amorphous InGaZnO4 of low density (5.53 g/cm³), Zn atom (bonded to 4 O; 2.81 Å from the defect) at interstitial H (charge -1; as a hydroxyl; nearest metals Zn at 2.5 Å, Ga at 2.6 Å, In at 2.7 Å, Zn at 2.8 Å and Ga at 3.0 Å) by LAK on r2SCAN geometries (remark: such values missed their lab check; a learned potential made the glass; the structure isn't a minimum in HSE06; metals trap two of the electrons, and in HSE06 such forms are almost never as stable as charge +1; includes a lasting rearrangement of the glass) => quadrupole coupling C_Q of ⁶⁷Zn 27.2 MHz